Simulation summary

1. orthorhombic Pr3Si2B15 (Pmma, no. 51): GGA-PBEsol calculated density 4.73 g/cc, energy above the convex hull of competing phases 23 meV/atom, DOS(EF) 0.14 per eV per atom
2. In2(CN2)3 (P63/mcm): r²SCAN calculated density 3.78 g/cc, energy above the convex hull of competing phases 68 meV/atom, crystal binding energy relative to isolated atoms 5.10 eV/atom
3. monoclinic CsLa4Ni9ZnGe10 (Cc, no. 9): r²SCAN calculated density 7.06 g/cc, energy above the convex hull of competing phases 39 meV/atom, crystal binding energy relative to isolated atoms 4.52 eV/atom, DOS(EF) 0.60 per eV per atom
4. monoclinic Pt3B (Cm, no. 8): r²SCAN calculated density 18.21 g/cc, crystal binding energy relative to isolated atoms 6.03 eV/atom, DOS(EF) 0.346 per eV per atom
5. pyrochlore Y2Pt2O7: r²SCAN calculated density 8.55 g/cc, energy above the convex hull of competing phases -120 meV/atom, crystal binding energy relative to isolated atoms 5.84 eV/atom
6. monoclinic Hf4ZnC3Br (P21/m, no. 11): r²SCAN calculated density 10.63 g/cc, crystal binding energy relative to isolated atoms 6.63 eV/atom, DOS(EF) 0.20 per eV per atom
7. monoclinic Sr7CuIr16O48 (C2, no. 5): r²SCAN calculated density 7.49 g/cc, energy above the convex hull of competing phases 47 meV/atom, crystal binding energy relative to isolated atoms 5.00 eV/atom
8. orthorhombic Tl2Pd3S4 (Fmmm, no. 69): r²SCAN calculated density 6.96 g/cc, energy above the convex hull of competing phases 19 meV/atom, crystal binding energy relative to isolated atoms 3.60 eV/atom